Simulation summary

With r²SCAN, we obtain for In4AlAs4Sb (R3m) a theoretical lowest direct bandgap of 0.214 eV.
With PBEsol+DMFT, we obtain for TiRu2P2 (I4/mmm) a theoretical band-gap energy of 0.00 eV.
With r²SCAN, we obtain for InAlSb2 (R3m) (biaxially strained by -0.75% in the (0001) plane) an a of 4.468 angstrom, a c of 22.16 angstrom, a mass per unit volume of 5.012 g/cm³, a mean distance to the closest neighbouring atom of 2.708 angstrom, a shortest Sb–neighbor distance in the first coordination shell of 2.668 angstrom and a largest Sb–ligand distance in the first coordination shell of 2.833 angstrom.
Calculations on MgGeO3 (P2_1/m) (biaxially strained by +2.4% in the (001) plane) with r²SCAN+D3(BJ) yield a wavenumber of the lowest-lying optical phonon at the Brillouin zone centre (negative if imaginary) of 88.61 cm-1.